| Crystal | System | Functional | Remark | Result |
|---|---|---|---|---|
| zinc-blende SiGe | S at the Si position, chemically ordered alloy, total spin moment of 0 μ_B in the +2 charge state and 1 μ_B in the +1 charge state | r2SCAN + one-dimensional multiphonon theory with HSE06 coupling | other routes probably dominate; such values missed their lab check badly, and real capture can be far faster | direct multiphonon hole capture cross-section at 300 K, charge state +1 6.4e-22 cm² |
| otherwise clean silicon (001)-(2×1) surface | reaction SiH2* → SiH* + H* (decomposition of an adsorbed fragment; the group's H moves to a surface Si atom that is two bonds from its site) bridging the two atoms of one dimer (Si and Si), surface cell area 2.36 nm² | r2SCAN+rVV10 | the path was followed in a higher electronic state | interatomic distance of the newly created H-Si bond in the reaction product 1.49 angstrom |
| Mo(CH2CHCH2)Cp(CO)2 adsorbed on Mo(321) | - | optB88-vdW//rev-vdW-DF2 | the same calculation in rev-vdW-DF2 missed its lab check on binding energies; some starts fell apart, so it may be short-lived | Gibbs free energy change on adsorption (harmonic) at 200 °C and 10 Pa -3.79 eV; Gibbs free energy change on adsorption (harmonic) at 300 °C and 10 Pa -3.45 eV; Gibbs free energy change on adsorption (harmonic) at 400 °C and 10 Pa -3.11 eV |
| w-AlP with a 180° domain wall on (21-30) | stepped IDB* (a kink each 2½ cells), propagating through movement of those kinks, under +3% c-plane biaxial strain | HSE06 on r2SCAN+rVV10 geometries | not checked against measurements | domain wall formation energy (DWE) 183.3 mJ/m²; Peierls energy barrier for one-step translation of the whole domain wall 142.1 mJ/m² |
| 4H-silicon carbide | interstitial Ar atom, at the lowest point of the migration energy curve | DFT-PBEsol | not checked against measurements | minimum principal component of the elastic dipole tensor for q = 0 (positive = expansive) 14.7 eV; intermediate eigenvalue of the elastic dipole tensor in charge state 0 (positive for lattice expansion) 14.7 eV; P1 in the 0 charge state (elastic dipole principal values ordered P1 ≥ P2 ≥ P3, positive for dilatation of the crystal) 50.2 eV |
| an isolated pair of neutral Se and Hf atoms | lowest electronic state found, head-on collision, by centre-of-mass energy | scalar-relativistic Hartree-Fock | not checked against measurements | distance of closest approach at 1000 eV 0.670 angstrom; distance of closest approach at 3000 eV 0.4945 angstrom |
| non-crystalline In–Ga–Zn oxide with [In]:[Ga]:[Zn] = 1:1:4 | Ga atom (neighbours O at 1.86, 1.86 and 1.87 Å; H at 1.53 Å; nearest metal Zn at 2.88 Å; 1.53 Å from the defect) at interstitial H (charge -1; as H on metal; nearest metals Ga at 1.5 Å, Ga at 2.3 Å, Zn at 2.5 Å, Zn at 3.0 Å and Ga at 3.1 Å) | r2SCAN ΔSCF | not checked against measurements; a learned potential made the glass; usually not the lowest form at this charge; without the cell's charged background, about 0.2 eV higher per unit of positive charge | gallium 2p core-level binding energy minus its mean value in the film without defects -0.35 eV |
| gaseous Ir(acac)(chd) | acac: acetylacetonato, chd: 1,3-cyclohexadiene | ωB97M-V//PBE0-D3(BJ) | - | ground-state spin multiplicity 1 |